rhombohedral Al$_3$B$_4$N$_6$As in R3m, rhombohedral, substitutional phosphorus on the nitrogen site (P$_{N}$) (site 1 of 6), x_P = 16.7%
functional: r2SCAN meta-GGA
density of states within about 0.4 eV of the Fermi level: 0.037 states/eV per atom

orthorhombic La$_2$Pt$_5$Zn$_5$ in Pmmm, orthorhombic, substitutional silver on the platinum site (Ag$_{Pt}$) (next to 6 Zn), 1/10 substitution
functional: mTASK
density of states within about 0.4 eV of the Fermi level: 0.399 states/eV per atom

cubic BaSrPdAg in F-43m, cubic, neutral silver vacancy (V$_{Ag}$), calculated in a cell of 32 atoms
functional: r2SCAN+SOC
density of states within about 0.4 eV of the Fermi level: 0.539 states/eV per atom

tetragonal ThRuSi$_3$ in I4mm, tetragonal
functional: GGA-PBEsol
density of states within about 0.4 eV of the Fermi level: 0.392 states/eV per atom

C15 TiCo$_2$, substitutional lead on the cobalt site (Pb$_{Co}$), 1/16 substitution
functional: HSE12s
remark: doubtful: the cell isn't fully relaxed
density of states within about 0.4 eV of the Fermi level: 0.462 states/eV per atom
spin polarisation near the Fermi level: -9.37 %
net spin moment of the cell: 13.12 μB
largest spin moment on one atom: 2.255 μB

tetragonal Y$_3$Au$_2$Ga in P4/mmm, tetragonal, neutral native yttrium interstitial (Y$_{i}$), calculated in a cell of 24 atoms
functional: HISS
density of states within about 0.4 eV of the Fermi level: 0.406 states/eV per atom

monoclinic NbCr$_2$Se$_6$ in C2/m, monoclinic, neutral selenium vacancy (V$_{Se}$) (next to 3 Cr), calculated in a cell of 27 atoms
functional: rVV10
density of states within about 0.4 eV of the Fermi level: 0.453 states/eV per atom
spin polarisation near the Fermi level: 35.20 %
net spin moment of the cell: 16.18 μB
largest spin moment on one atom: 2.688 μB

Pd3In7 in Im-3m, Na substituting for In (7-fold site), 1 in 28
functional: HSE06 hybrid DFT
remark: doubtful
density of states within about 0.4 eV of the Fermi level: 0.218 states/eV per atom